DFT results

Ge, substitutional Se dopant (Se_Ge), zero net charge; DFT (r2SCAN) (remark: rough, as its electronic state depends on the k-points; sensitive to a small gap between the defect's levels); Se self-force constant along the softest principal axis 5.1 eV/Å²; Se self-force constant in the principal direction of intermediate stiffness 5.1 eV/Å²; on-site force constant of Se along the stiffest direction 6.1 eV/Å²
reduced-density amorphous InGaZnO4 (ρ = 5.53 g cm⁻³), O atom (bonded to 2 Ga and 1 Zn; 3.26 Å from the defect) at an O vacancy holding one H (charge +1; as H on metal; the missing O was bonded to 1 In, 1 Ga and 1 Zn; nearest metals Ga at 1.7 Å, Zn at 2.0 Å, In at 2.3 Å, Ga at 2.8 Å and Ga at 3.3 Å); HSE06 on r2SCAN geometries (remark: such values missed their lab check; a learned potential made the glass; includes a lasting rearrangement of the glass; the sign means little, as η is near 1); ¹⁷O quadrupolar coupling constant C_Q -4.73 MHz
a vacancy of N at the 180° domain wall on (21-30) in wurtzite GaN, an IDB* with a kink every 2½ cells, whose step moves those kinks, charge +1, one defect per 87 Å² of wall; r2SCAN+rVV10 (remark: not checked against measurements; uncorrected for its images' field, which can attract the wall); energy barrier for the domain wall to step through the defect in the easier direction 0.708 eV; energy barrier for the DW to step through the point defect, hard direction of motion 0.709 eV; Ea for domain-wall motion past the defect (overall, easy direction) 1.453 eV; ΔE_barrier for the DW to pass the defect, overall, harder direction 1.453 eV
clean Si(001)-2×1 with rebonded SB steps, reaction SiH3CH3(g) → SiH2CH3* + H* (dissociative adsorption) at two neighbouring rebonded atoms at a step's foot (bare Si and bare Si), 4.73 nm² cell; r2SCAN+rVV10 (remark: a structure isn't fully relaxed; the steps were kept buckled, though a level form with spins is lower in some methods); ZPE(product) − ZPE(separated reactants) 0.05 eV
wurtzite ZnO [P63mc], vacancy of Zn next to interstitial H, charge +1, spin 1, about Cs symmetry, nucleus: Zn with 4 O at 1.94 to 2.01 Å, 2.01 Å from the atom with the most spin, mean of 2 alike, the lower in isotropic coupling's size of 2 such; hybrid DFT (HSE06); ⁶⁷Zn quadrupolar coupling constant CQ 17.5 MHz; EFG asymmetry parameter η 0.28; ∫(ρ↑ − ρ↓) dV over the atom's Voronoi cell 0.005 electrons; spin-up minus spin-down s occupation in the atom's PAW sphere -0.005 electrons; atomic p spin population ρp (PAW sphere) -0.006 electrons; d contribution to the site's PAW-sphere spin magnetisation 0.017 electrons
ZrO2, tetragonal, S.G. P42/nmc, 6.25% of cation sites occupied by Ti, coherent with the (111) plane of the polar phase at +1% biaxial strain, in its own most stable orientation, one SQS supercell (Zr30Ti2O64); DFT (r2SCAN) (remark: the same calculation in r2SCAN+rVV10 missed its lab check); energy relative to the polar o-phase (Pca2_1) film 15.7 meV per formula unit
single H atom inserted into amorphous TiN, in one cell, at the highest saddle of the easiest endless path, with nearby atoms N 1.40, Ti 1.78, Ti 2.26 Å away, without zero-point energy; RPBE on rescaled r2SCAN geometries (remark: not checked against measurements; for H in metallic glasses such barriers are mostly above the measured ones; a learned potential made the glass); activation energy for permeation per atom relative to H2 gas 1.38 eV; diffusion barrier 1.75 eV
gas-phase dissociative ionization e⁻ + P(OEt)2 → P(OEt) + OEt⁺ (rearranged) + 2 e⁻; ωB97M-V//ωB97X-D3(BJ) (remark: not checked against measurements); thermodynamic energy threshold E_thr at 0 K 9.87 eV
gas-phase dissociative ionization e⁻ + Hf(iPr)Cl3 → Hf(iPr)Cl2 + Cl⁺ + 2 e⁻; ωB97M-V//ωB97X-D3(BJ) (remark: not checked against measurements); thermodynamic energy threshold E_thr at 0 K 18.48 eV
bixbyite In2O3, Sb substituting for In (Sb_In), In site with S6 symmetry, charge state +2, free-carrier scattering neglected, defect concentration 1 × 10²⁰ cm⁻³; PBEsol (partly with r2SCAN force constants) + T-matrix and Boltzmann transport (remark: the same calculation in r2SCAN missed its lab check on dopants that give free carriers; the defect's scattering is probably a little low); κL reduction at room temperature 4.5 %; extra thermal resistivity at room temperature 3.7 m K/kW
BSG dielectric containing four boron atoms per 15 silicon atoms (represented by Si30B8O72), one H2 molecule; transition-state theory on r2SCAN on r2SCAN+rVV10 geometries (remark: not checked against measurements; the glass is a bond-switching model; uncertain by an order of magnitude or more; a real film may be far more permeable; in some cells one of the path's saddles is unconfirmed, so the barrier may be too low); decadic logarithm of the gas permeability coefficient in mol/(m s Pa), low-concentration limit, 25 °C, median of 5 model cells -21.6; decadic logarithm of the gas permeability coefficient in mol/(m s Pa), low-concentration limit, 200 °C, median of 5 model cells -18.4; decadic logarithm of the gas permeability coefficient in mol/(m s Pa), low-concentration limit, 400 °C, median of 5 model cells -16.8; decadic logarithm of the gas permeability coefficient in mol/(m s Pa), low-concentration limit, 900 °C, median of 5 model cells -15.0
free-standing (101) slab of polar orthorhombic (Pca21) Hf0.5Zr0.5O2 with 8 cation layers, polar along c, Hf and Zr ordered in alternate layers, positive face carrying 1 extra NH2⁻ and negative face 1 extra H⁺ per 37 Å²; r2SCAN+rVV10 (remark: not checked against measurements); mean metal–ligand bond distance ⟨d⟩ in metal layer 1 numbered from the positive polar face 2.083 Å; mean metal–ligand bond distance ⟨d⟩ in metal layer 2 numbered from the positive polar face 2.158 Å; mean metal–ligand bond distance ⟨d⟩ in metal layer 3 numbered from the positive polar face 2.147 Å; mean metal–ligand bond distance ⟨d⟩ in metal layer 4 numbered from the positive polar face 2.140 Å; mean metal–ligand bond distance ⟨d⟩ in metal layer 5 numbered from the positive polar face 2.140 Å; mean metal–ligand bond distance ⟨d⟩ in metal layer 6 numbered from the positive polar face 2.139 Å
AlN(10-10), starting from the clean surface, with 2.2 N per nm² each exchanged for 3 Cl, reaction N(surface) + 3 HCl(g) → 3 Cl(surface) + NH3(g), surface unit cell of 0.93 nm²; rev-vdW-DF2//r2SCAN+rVV10 (remark: not checked against measurements); coverage-averaged reaction energy, 0 → this coverage -4.71 eV; ΔEr averaged over the coverage interval starting at 1.1 nm⁻² and ending at this coverage -4.43 eV
amorphous MoO3 with 4.1 OH/nm² (model of the native oxide on Mo), reaction C2H5O* → C2H4O + H* at a full inhibitor layer of ethanol (bound by EtOH + OH* → C2H5O* + H2O; 3.4 per nm²), 1.46 nm² surface unit cell; r2SCAN+rVV10 (remark: this method missed its lab check on layers' densities and losses; one patch of a glass that a learned potential made); E_rxn, separated final state 1.26 eV
NHNH on Ru(10-11); optB88-vdW//rev-vdW-DF2 (remark: the same calculation in rev-vdW-DF2 missed its lab check on binding energies); G_ads (harmonic), 10 Pa, 200 °C -1.97 eV; G_ads (harmonic), 10 Pa, 300 °C -1.70 eV; G_ads (harmonic), 10 Pa, 400 °C -1.43 eV
an adlayer of NO on Ir(211), 1.09 nm² cell; optB88-vdW//rev-vdW-DF2; average E_ads at 12.8 adsorbates/nm², negative for exothermic adsorption -1.94 eV; average E_ads at 13.7 adsorbates/nm², negative for exothermic adsorption -1.83 eV; average E_ads at 14.6 adsorbates/nm², negative for exothermic adsorption -1.72 eV; average E_ads at 16.4 adsorbates/nm², negative for exothermic adsorption -1.53 eV
clean (110) surface of tungsten, reaction Mo(C6H6)2 → C12H11Mo* + H* (by C-H scission) at a full inhibitor layer of butanethiol (bound by BuSH → C4H9* + S* + ½ H2; 2.7 per nm²), less one molecule per cell,, 1.48 nm² periodic slab, gas held at 10 Pa; transition-state theory on optB88-vdW//r2SCAN+rVV10 (remark: not checked against measurements; a higher saddle may lie on the way; a spectator ligand has slipped on or left its metal; a structure isn't fully relaxed; an unconfirmed saddle; the inhibitors move aside, over an unknown barrier; with estimated vibrations); lg of the reactive collision probability at the surface at 250 °C 0.0
TiCl4/TiO2-terminated tetragonal SrTiO3(001) (clean), undissociated, 0.83 molecules/nm²; ωB97M-V//r2SCAN+rVV10 (remark: not checked against measurements; partly dissociated, with a bond stretched by over 18%; the real surface's reconstruction is left out; at best metastable, as a reacted form is lower in r2SCAN+rVV10; a bond of the surface opens); adsorption energy E_ads (negative = exothermic) -3.41 eV
layered hexagonal (held flat) AlN with Sc on 50% of the cation sites, with the dopants confined to every second basal plane, stress-free, Al24Sc24N48 cell; HSE06 on r2SCAN+rVV10 geometries (remark: not checked against measurements); valence band edge relative to the wurtzite VBM, with levels aligned at the anions 1.39 eV; LUMO level relative to the wurtzite phase's LUMO, aligned at the anions -0.15 eV
amorphous InGaZnO_x (In/Ga/Zn molar ratio 3/2/1), O atom (bonded to 3 In and 1 Ga; 3.59 Å from the defect) at an O vacancy (charge 0; the missing O was bonded to 2 In and 1 Ga; nearest metals In at 1.7 Å, In at 1.8 Å, Ga at 2.4 Å, In at 3.0 Å and Ga at 3.4 Å); HSE06 on r2SCAN geometries (remark: such values missed their lab check; a learned potential made the glass); ¹⁷O quadrupolar coupling constant C_Q -2.37 MHz
free-standing (010) slab of polar orthorhombic (Pca21) HfO2 with 6 cation layers, polar axis along c, 2 H2O adsorbed on each surface per 26 Å² cell; r2SCAN+rVV10 (remark: not checked against measurements); surface stress f along the 5.04 Å cell axis (f > 0 for tension) -1.36 N/m; transverse surface stress (90° to the 5.04 Å cell axis, tensile > 0) -1.70 N/m; abs. shear surface stress (along the 5.04 Å cell axis) 0.00 N/m
β-phase Si3N4(0001) with surface group densities of 6.0 nm⁻² (NH2) and 6.0 nm⁻² (NH), reaction Mo(CO)6 → Mo(CO)5* + CO (neutral ligand's displacement), surface cell area 1.50 nm²; transition-state theory on HSE06-D3(BJ)//r2SCAN+rVV10 (remark: not checked against measurements); log10 of the rate in s⁻¹ per unoccupied site for gas-phase reactant at 1 Torr crossing the barrier at 100 °C -11.7; log10 of the rate in s⁻¹ per unoccupied site for gas-phase reactant at 1 Torr crossing the barrier at 200 °C -9.0; log10 of the rate in s⁻¹ per unoccupied site for gas-phase reactant at 1 Torr crossing the barrier at 300 °C -7.2; log10 of the rate in s⁻¹ per unoccupied site for gas-phase reactant at 1 Torr crossing the barrier at 400 °C -5.9; log10 of the rate coefficient in s⁻¹ for crossing the barrier out of the adsorbed state at 100 °C -5.8; log10 of the rate coefficient in s⁻¹ for crossing the barrier out of the adsorbed state at 200 °C -1.9
cubic Mo [Im-3m], pure shear stress on the (001) plane in the [100] direction; DFT (r2SCAN); shear-induced dilatation at 1.4% shear strain 0.0 %; shear-induced dilatation at 3.5% shear strain 0.1 %; shear-induced dilatation at 7% shear strain 0.2 %; shear-induced dilatation at 10.5% shear strain 0.5 %; shear-induced dilatation at 14% shear strain 0.9 %; shear-induced dilatation at 17.5% shear strain 1.4 %
Si40C44H60 model of a-SiC:H at 42 at% H, reaction Si-CH3 + NH3 → Si-NH2 + CH4 of one molecule with one Si-CH3 bond, at one 1.87 Å bond picked for a low transition state, with the attacked Si bonded to 1 H and 3 C, and the leaving C to 3 H and 1 Si at angles of 107°, 112° and 114° to the bond; transition-state theory on r2SCAN+rVV10 (remark: not checked against measurements; the glass is a bond-switching model; no tunnelling or back reaction); log10 of the pre-exponential factor in s⁻¹ at 25 °C, including the zero-point contribution 14.0; lg k at 400 °C (rate constant k in s⁻¹, reactant molecule already beside the bond) -1.0; log10(r/s⁻¹) for the per-bond rate r at 400 °C and an equilibrium gas pressure of 1 bar -7.5; log10 of the pre-exponential factor in s⁻¹ at 400 °C, including the zero-point contribution 13.0; lg k at 900 °C (rate constant k in s⁻¹, reactant molecule already beside the bond) 4.6; log10(r/s⁻¹) for the per-bond rate r at 900 °C and an equilibrium gas pressure of 1 bar -1.6